| Crystal | Symmetry | System | Functional | Remark | Result |
|---|---|---|---|---|---|
| rhombohedral RuFeMn2O6 (01-12) | R3 | - | r2SCAN+U | may be polar | E_surf 1.29 J/m^2 |
| trigonal W4Sb2Se11 | P3 | - | optB86b-vdW | - | volume 25.3 Å³ per atom |
| Sr2Ni15Cu2 | R-3m | - | DFT (r2SCAN) | - | bulk elastic modulus 139 GPa |
| trigonal ReMn3O8 | P-3m1 | - | DFT (r2SCAN) | - | calculated band-gap energy 0.06 eV |
| Y3ScO6 | R-3 | - | diffusion Monte Carlo on cohesion (with LDA's fixed nodes) | - | atomisation energy per atom calculated with diffusion QMC 7.36 eV/atom |
| monoclinic LiAl2SiB6O16H3 | Cm | - | DFT (r2SCAN) | - | bulk elastic modulus 220 GPa |
| orthorhombic Mo2ZrO5 | Pmmn | - | DFT (r2SCAN) | - | net magnetization 0.00 μB/atom |
| orthorhombic Fe2Mn | Cmcm | - | DFT (r2SCAN) | - | crystal density 7.05 g/cm³; E_compound − E_competing phases 161 meV per atom; E_coh per atom 4.03 eV/atom; density of states at the Fermi level 0.61 per eV per atom |
| orthorhombic MgCN2 (magnesium carbodiimide) | Pnma | - | DD-RSH-CAM | - | calculated energy by which the lowest direct gap exceeds the band gap with the DD-RSH-CAM functional 0.00 eV |
| tetragonal TaLi2O3 | I4/mmm | - | DFT (r2SCAN) | - | calculated band-gap energy 0.00 eV |
| monoclinic NbTiAgO5 | P2_1/c | - | DFT (r2SCAN) | - | crystal density 4.97 g/cm³; E_compound − E_competing phases 32 meV per atom; E_coh per atom 6.05 eV/atom |
| PbGe2O6 | P-31m | (10-11) surface | DFT (r2SCAN) | - | E_surf 1.13 J/m^2 |
| Fe6Al2C | Fm-3m | - | DFT (PBEsol) | - | crystal density 6.94 g/cm³; E_compound − E_competing phases 14 meV per atom; density of states at the Fermi level 0.93 per eV per atom |
| HfMo2O5 | C2/c | - | DFT (r2SCAN) | - | crystal density 8.28 g/cm³; E_compound − E_competing phases 63 meV per atom; density of states at the Fermi level 0.06 per eV per atom |
| monoclinic Ge3MoN4 | C2 | - | DFT (r2SCAN) | - | volume 13.5 Å³ per atom |
| monoclinic NiSb2Te5 | C2/m | - | r2SCAN+rVV10 | - | crystal density 6.74 g/cm³; E_compound − E_competing phases 120 meV per atom; E_coh per atom 2.93 eV/atom; density of states at the Fermi level 0.42 per eV per atom |